* CrCuAl2 (P4/mmm), Fe substituting for Cr, 1 in 8: PBEsol+DMFT largest long-lived d-shell local moment in the paramagnetic state 1.827 μB, maximum instantaneous local moment of a d shell 2.528 μB
* NbMoCo4 (P-6m2): PBEsol+DMFT largest long-lived d-shell local moment in the paramagnetic state 0.327 μB, maximum instantaneous local moment of a d shell 1.794 μB
* Mn2Fe3Pd3Ni2 (P4mm): PBEsol+DMFT (remark: not the ground state) largest long-lived d-shell local moment in the paramagnetic state 3.737 μB, maximum instantaneous local moment of a d shell 3.853 μB
* MoVS2Se2 (P-6m2), Al substituting for Mo, 1 in 4: PBEsol+DMFT largest long-lived d-shell local moment in the paramagnetic state 0.621 μB, maximum instantaneous local moment of a d shell 1.860 μB